DFT results

## P63/mmc WSe2(0001) on R-3 La4Ti3O12(0001)
r²SCAN+rVV10 results
work per unit area to separate the interface into two free surfaces: 0.508 J m⁻²
shortest film–substrate distance: 3.26 Å
interface dipole potential: 0.219 eV

## a-ZrO2 covered by W3Ru
r2SCAN results
remark: a learned potential made the glass; this method failed a lab check: effective work function on HfO₂
effective work function: 4.13 eV

## Cd2TeSe (P-4m2)
r²SCAN+rVV10 results
net magnetic moment μ: 0.00 μB/atom

## PtTe(0001) grown on Cu(111), lattice match 2
r²SCAN+rVV10 results
work per unit area to separate the interface into two free surfaces: 1.44 J m⁻²
shortest film–substrate distance: 2.51 Å
contact potential: -0.269 eV

## CaFI on WTeS
r²SCAN+rVV10 with HSE06 band edges results
conduction-band edge of CaFI above that of WTeS: 2.58 eV

## Ba2ZnAs2(010) on top of BP(110)
r²SCAN+rVV10 with HSE06 band edges results
valence-band edge of Ba2ZnAs2 above that of BP: 1.03 eV
conduction-band edge of Ba2ZnAs2 above that of BP: 0.195 eV

## ZnSnAs2(100) on top of monoclinic Ga2O3(100)
r²SCAN+rVV10 with HSE06 band edges results
valence-band edge of ZnSnAs2 above that of Ga2O3: 3.36 eV
conduction-band edge of ZnSnAs2 above that of Ga2O3: -0.168 eV

## PbSe(111) grown on Mg4Nb2O9(0001)
r²SCAN+rVV10 results
work per unit area to separate the interface into two free surfaces: 0.779 J m⁻²
shortest film–substrate distance: 2.59 Å
interface dipole potential: 0.732 eV